CaPaCl6 (calcium protactinium chloride) (space group R-3, No. 148); r2SCAN+rVV10; hull distance: 23 meV per atom; cohesion energy: 4.58 eV/atom; D_calc: 3.50 g/cm3; formation energy per atom including spin-orbit coupling: -2.463 eV/atom
Ba2Ca2BiPO (space group I4mm); hybrid DFT (HSE06); calculated energy gap: 0.87 eV